Simulation summary

Compound; Space group; Case; Theory; Remark; Result
BiRa2F8; Imm2, #44; -; HSE06; -; calculated bandgap 1.47 eV
SrSi2O5; Cmce; neutral Si vacancy, site 8f at 0 0.01 0.64, Si-rich; r²SCAN; -; "unrelaxed E_form 14.15 eV; total magnetic moment change ΔM 2 Bohr magnetons"
SnCa2N; P21/m, #11; -; r²SCAN; -; "tin electric field gradient (EFG) asymmetry parameter 0.61; nitrogen electric field gradient (EFG) asymmetry parameter 0.00"
GaAlSbAs; R3m; -; HSE06 + spin-orbit coupling; -; "intrinsic a-axis thermopower at room temperature -35 μV K⁻¹; intrinsic a-axis thermopower at 600 K -43 μV K⁻¹; intrinsic a-axis thermopower at 900 K -47 μV K⁻¹; intrinsic S_cc(300 K) -127 μV K⁻¹; intrinsic S_cc(600 K) -116 μV K⁻¹; intrinsic S_cc(900 K) -98 μV K⁻¹"
IrRh15Fe4; P4/mmm, #123; -; r²SCAN; -; "iridium electric field gradient (V_zz) -2.95 ×10²¹ V/m²; iridium electric field gradient (EFG) asymmetry parameter 0.00; magnitude of the Ir quadrupole coupling constant 58.3 MHz; highest pure quadrupole resonance frequency of iridium 29.1 MHz"
VCr2Mn; Immm; -; r²SCAN + spin-orbit coupling; -; "Cr orbital magnetic moment (spin quantization axis along c) -0.011 Bohr magnetons; Mn orbital magnetic moment (spin quantization axis along c) 0.012 Bohr magnetons; orbital moment of Cr for a-axis magnetisation -0.012 Bohr magnetons; orbital moment of Mn for a-axis magnetisation 0.008 Bohr magnetons"
Ni10ScSr; Pmmm, #47; -; r²SCAN + spin-orbit coupling; -; "anisotropy constant K 0.60 MJ/m³; E_MAE 0.060 meV per magnetic atom; μ₀H_a 4.8 T; magnetic hardness parameter κ 2.77; BH_max limit 19 kJ/m³"
SrF3; P21/m, #11; -; r²SCAN shifted to the HSE06 gap; -; Abbe number (ν_d) 14
IrNi3; Pmmn, #59; -; r²SCAN + spin-orbit coupling; -; "anisotropy constant K 7.16 MJ/m³; E_MAE 0.52 meV per magnetic atom; μ₀H_a 21 T; magnetic hardness parameter κ 3.47; BH_max limit 148 kJ/m³"
Hg2CuBS4; I-4, #82; -; r²SCAN; -; "magnitude of the B quadrupole coupling constant 0.041 MHz; highest pure quadrupole resonance frequency of boron 0.021 MHz"
Sr4Fe3IrSi4; Pm; 193Ir Mössbauer spectrum; r²SCAN+rVV10; -; "ΔE_Q(Ir) 0.89 mm/s; iridium electric field gradient (V_zz) 5.46 ×10²¹ V/m²; iridium electric field gradient (EFG) asymmetry parameter 0.57"
Zr4Ta2C5; C2/m; neutral Ta vacancy, Ta-rich; r²SCAN; ends as Zr on Ta's site beside a vacancy of Zr; total magnetic moment change ΔM 0.0 Bohr magnetons
Pd5V; Cmmm, #65; -; r²SCAN + spin-orbit coupling; -; "V orbital magnetic moment (spin quantization axis along c) 0.020 Bohr magnetons; orbital moment μ_L of V for spins parallel to [1 0.56 0] 0.014 Bohr magnetons"
Sr2Sb2O2Se3; C2/m, #12; F-for-O substitution; r²SCAN with HSE06 band edges; By its imaginary polar vibration the perfect crystal would distort at 0 K, and these numbers are for the undistorted form; zero-phonon line (ZPL) for hole capture at q = 0 0.78 eV
wesselsite (CuSrSi4O10); -; evaluated at temperature T = 300 K; r²SCAN; -; frequency below which phonons contribute 50% of κ_L in 100 nm grains 101 cm⁻¹
Bi3Te2S; P-3m1; holes; r²SCAN + spin-orbit coupling; The undoped crystal's own electrons and holes change the coefficient by 10 μV/K or more up to 10¹⁹ per cm³ at 300 K, up to 10²⁰ at 600 K and up to 10²⁰ at 900 K, and the second set's often at heavier doping and lower temperature too. Those values hang on the gap, and on giving electrons and holes the same relaxation time. r2SCAN usually makes a gap too narrow. HSE06 gives these bands a gap of 0.04 eV; "(S²σ/τ)_max at room temperature 7.8 ×10¹⁰ W/(m K² s); (S²σ/τ)_max at T = 600 K 5.9 ×10¹⁰ W/(m K² s); (S²σ/τ)_max at T = 900 K 4.7 ×10¹⁰ W/(m K² s)"
AuCu4Pd; P21/m, #11; -; r²SCAN; -; "gold electric field gradient (V_zz) -1.72 ×10²¹ V/m²; gold electric field gradient (EFG) asymmetry parameter 0.14"
GaInZnO4; R3m, #160; W-for-Ga substitution, at the chemical potential limit most favorable to the defect; r²SCAN with HSE06 band edges; further charges may be stable; "formation energy in the +3 charge state with the Fermi level at the valence band maximum -5.69 eV; formation energy in the +2 charge state with the Fermi level at the valence band maximum -3.42 eV"
AlBa3Ge2; Pnma, #62; -; r²SCAN; -; "total DOS at the Fermi energy 0.23 per eV per atom; band value of the electronic specific heat coefficient 3.30 mJ/(mol K²)"
Pd5Pt2Al; Pbam; -; r²SCAN; -; "platinum electric field gradient (V_zz) 2.40 ×10²¹ V/m²; platinum electric field gradient (EFG) asymmetry parameter 0.05"
LaIrF6; P-31c; -; r²SCAN; -; "magnitude of the Ir quadrupole coupling constant 36.7 MHz; highest pure quadrupole resonance frequency of iridium 18.3 MHz"
AuRhFe2; I4/mmm, #139; 197Au Mössbauer spectrum; r²SCAN; -; "ΔE_Q(Au) 1.42 mm/s; gold electric field gradient (V_zz) 13.4 ×10²¹ V/m²; gold electric field gradient (EFG) asymmetry parameter 0.00"
Pb3GeO5; P21, #4; Sb-for-Ge substitution, at the chemical potential limit most favorable to the defect; r²SCAN with HSE06 band edges; -; "formation energy in the +1 charge state with the Fermi level at the valence band maximum -0.84 eV; formation energy in the 0 charge state with the Fermi level at the valence band maximum 1.50 eV; formation energy in the -1 charge state with the Fermi level at the valence band maximum 3.41 eV"
P42/mnm IrO2(101) on Fm-3m PbS(110); -; -; r²SCAN+rVV10 with HSE06 band edges; this method failed a lab check: a barrier's change between two metals on one substrate; n-type barrier height 0.05 eV
ZnAsF5; C2/c, #15; Zn interstitial; r²SCAN with HSE06 band edges; "further charges may be stable; From another starting structure this defect rearranged the whole cell, so a lower form exists, its energies are upper limits, and its levels may be wrong"; classical hole capture barrier (q = 0) 0.23 eV
Cs2CoPu3O12; P-1; -; r²SCAN+U; -; enthalpy of formation -2.25 eV/atom
Ba4O3; P-43m, #215; H interstitial defect, at the chemical potential limit most favorable to the defect; r²SCAN+rVV10 with HSE06 band edges; -; formation energy in the +1 charge state with the Fermi level at the valence band maximum 0.20 eV
RuSrO3; R-3c, #167; -; PBEsol; -; "electron-phonon mass enhancement parameter λ of minority-spin carriers 0.46; transport e-ph coupling strength of minority-spin electrons 0.52"
Mg2InMoO6; P1; -; r²SCAN+U; -; "root-mean-square displacement of Mg along one axis at 0 K 0.050 angstrom; root-mean-square displacement of In along one axis at 0 K 0.033 angstrom; root-mean-square displacement of Mo along one axis at 0 K 0.031 angstrom; root-mean-square displacement of O along one axis at 0 K 0.054 angstrom"
CaBi2Te4; R-3m; holes; HSE06 + spin-orbit coupling; -; Seebeck coefficient at 600 K and a carrier concentration of 1e+21 cm⁻³ 46 μV K⁻¹
Ca4C3S; R3m, #160; -; r²SCAN+rVV10; -; "orbital-resolved DOS at E_F for Ca 3d (eV⁻¹ per Ca atom) 0.079; orbital-resolved DOS at E_F for C 2p (eV⁻¹ per C atom) 0.009; orbital-resolved DOS at E_F for S 3p (eV⁻¹ per S atom) 0.002"
SrMg2P2O8; P-3, #147; evaluated at temperature T = 300 K; r²SCAN; -; "a-axis lattice thermal conductivity 2.3 W m-1 K-1; κ_L along b 2.3 W m-1 K-1; LTC along the c-axis 2.1 W m-1 K-1"